Simulation summary

With r²SCAN-D4//PBE0-D3(BJ), we obtain for the gas-phase reaction Si(nPr)(OMe)3 + H2O → Si(OH)(OMe)3 + C3H8 a ΔH_rxn at 298 K of -115.4 kJ/mol.
Calculations on the gas-phase reaction Si2H6 → SiH(SiH3) + H2 with PBE0-D3(BJ) yield a ΔH_rxn at 298 K of 245.7 kJ/mol and an entropy of reaction, ΔS_rxn (T = 298 K, P = 1 bar) of 141 J/(mol K).
Calculations on the gas-phase reaction Al(CH3CH(CH2)CH3)2Br → AlH(CH3CH(CH2)CH3)Br + CH3C(CH2)CH3 with r²SCAN-D4//PBE0-D3(BJ) (remark: the same calculation in ωB97M-V missed its lab check) yield a ΔrH(298 K) of 111.2 kJ/mol.
Calculations on the gas-phase reaction Si(OEt)4 + HF → SiF(OEt)3 + EtOH with CCSD(T)//PBE0-D3(BJ) (remark: not checked against measurements) yield a ΔH_rxn at 298 K of -32.6 kJ/mol.
Calculations on the gas-phase reaction CH3C(CH2)NCCH2 → CH2CCH2 + CH2CNH with r²SCAN-D4//PBE0-D3(BJ) (remark: not checked against measurements) yield a ΔrH(298 K) of 138.3 kJ/mol.
Calculations on the gas-phase reaction Ni(CH2CHCH2)Cp → NiHCp + CH2CCH2 with RPBE//PBE0-D3(BJ) (remark: not checked against measurements) yield a ΔrH(298 K) of 255.3 kJ/mol.
With ωB97M(2)//PBE0-D3(BJ), we obtain for the gas-phase reaction Sn(NEtMe)4 + HF → SnF(NEtMe)3 + HNEtMe (remark: not checked against measurements) a ΔH_rxn at 298 K of -72.2 kJ/mol.
With PBE0-D3(BJ)//ωB97X-D3(BJ), we obtain for the gas-phase oxidative addition Ir(EtCp) + CH3CH2I → Ir(C2H5)(EtCp)I (remark: the same calculation in ωB97M-V missed its lab check on transition metals' reaction enthalpies; strong spin-orbit coupling is left out) a ΔrH(298 K) of -389.1 kJ/mol.